First-principles data

crystal	space group	functional	permittivity at 633 nm (ε1)	permittivity at 633 nm (ε2)
tetragonal Sr2Cu3AgGe4	P-4m2	r²SCAN	-9.7	8.5
tetragonal ordered SrIn3.5Ga0.5	P-4m2	r²SCAN	-0.12	26